DFT results

amorphous InGaZnO4 of low density (5.24 g/cm³), O atom (of those within 4 Å) whose 1s level changes most at an O vacancy holding two H (charge 0) by LAK ΔSCF on r²SCAN geometries (remark: not checked against measurements; a learned potential made the glass; some sites include a lasting rearrangement of the glass) => average O 1s chemical shift from the mean oxygen binding energy in the defect-free film (8 sites) 0.07 eV, O 1s BE shift vs. the defect-free film's O mean (lowest of 8 sites) -0.90 eV, O 1s BE shift vs. the defect-free film's O mean (highest of 8 sites) 0.85 eV, O 1s ΔBE spread (1σ over 8 sites) 0.54 eV